Calculated properties

RPA@r²SCAN run on hexagonal chromium dinitride in P-6m2, no. 187 finished: ΔE_f = -0.20 eV per atom
RPA@r²SCAN run on BaO2 in Immm finished: ΔE_f = -2.07 eV per atom [measured: BaO2 (I4/mmm): formation enthalpy = -151.89 kcal/mol, or -2.1955 eV/atom (298 K)]
PBEsol run on monoclinic Pb3CdSn2S6 in C2/m, no. 12 finished: ΔE_f = -0.52 eV per atom
PBEsol run on tetragonal Sr2CuInO3Te in P4/nmm, no. 129 finished: ΔE_f = -1.79 eV per atom